Simulation summary

At the PBEsol on r2SCAN geometries level, Ru at an Ti site in a-Ti42Si8N50 (averaged over sites) (remark: not checked against measurements; a learned potential made the glass; some hops don't start from their lowest state; some hops differ from the host atom's; sites were chosen for an easy hop of the host's atom) shows a binding energy to a neighbouring Ti vacancy (positive if they attract) of 0.04 eV.
At the PBEsol on r2SCAN geometries level, Sb_Si at the (111) extrinsic stacking fault in carborundum (F-43m) (charge state +1) (remark: not checked against measurements) shows a segregation energy (on the site nearest the fault plane, negative if bound, from the side of the polar fault on which the guest's energy is lower) of 0.167 eV and a segregation energy (on the lowest site near the fault, negative if bound, from the side of the polar fault on which the guest's energy is lower) of 0.036 eV.
At the transition-state theory on r2SCAN+rVV10 level, the reaction [C4H9O3P]H* + Ru(EtCp)(dmpd) → [C4H9O3P]Ru(EtCp)* + Hdmpd (Ru(EtCp)(dmpd) = (2,4-dimethylpentadienyl)(ethylcyclopentadienyl)ruthenium) at a full inhibitor layer of butylphosphonic acid (bound by BuPO3H2 + OH* → PC4H10O3* + H2O; 3.4 per nm²), less one molecule per cell, on amorphous SiO2 with 4.1×10¹⁴ OH/cm² (1.45 nm² surface unit cell, gas-phase pressure of 10 Pa) (remark: not checked against measurements; from a constrained structure, not a true saddle; one patch of a glass that a learned potential made; the slab has a lower form; with estimated vibrations) shows a log10 of the net rate per site in s⁻¹, ignoring competing reactions (150 °C) of -2.3, a log10 of the net rate per site in s⁻¹, ignoring competing reactions (250 °C) of -2.4 and a log10 of the net rate per site in s⁻¹, ignoring competing reactions (350 °C) of -1.9.
According to r²SCAN, an O atom (bonded to 3 In and 1 Zn at 1.99 to 2.28 Å) in amorphous InGaZnO_x (In/Ga/Zn molar ratio 2/1/1) (quenched structure 6, no defects) (remark: such values missed their lab check; a learned potential made the glass) has a quadrupole coupling C_Q of ¹⁷O of -2.24 MHz and a field-gradient asymmetry η of 0.40.
At the r2SCAN+rVV10 level, the reaction Si-C + HF → Si-F + H-C of one molecule with one Si-C bond in OSG network (SiCOH) of composition Si32C16O48H32 whose bridging units are 25% CH2 (at one 1.87 Å bond picked for a low product, with the attacked Si bonded to 2 O and 2 C, and the leaving C to 2 H and 2 Si at angles of 107°, 111° and 116° to the bond, in the product) (remark: the glass is a bond-switching model) shows a distance from the attacked Si to the leaving C of 3.58 Å, a distance from the attacked Si to the molecule's F of 1.60 Å, a distance from the molecule's F to the transferred H of 2.42 Å and a distance from the leaving C to the transferred H of 1.09 Å.
At the GGA-PBEsol level, interstitial Cl at the 1/2⟨111⟩ screw dislocation in W (Im-3m) (Burgers vector 1/2⟨111⟩, line along ⟨111⟩, one defect per 8.2 Å of line) (remark: the same calculation in r2SCAN missed its lab check) shows a binding energy to the dislocation (positive if they attract) of 4.12 eV.
At the r²SCAN level, HfO2 + 3.12 at.% Sr (cation basis), orthorhombic Pbca, antipolar, with 1.56% of O sites empty to balance the dopant charge (lattice-matched to the polar phase's (111) plane under +3% biaxial strain, own minimum-energy orientation, cation disorder from a single Hf31SrO63 SQS) (remark: not checked against measurements) shows an energy relative to the polar Pca21 film of 0.4 meV per formula unit.
According to r2SCAN+rVV10 with HSE06 band edges, C in an interstitial position (C_{i}) in 2H-molybdenum(IV) selenide (each chemical potential set to the energy per atom of the pure element) (remark: a lower state may be missing; not checked against measurements) has a formation energy with Fermi level in mid gap of 3.58 eV and a most stable charge with Fermi level in mid gap of 0.00 e.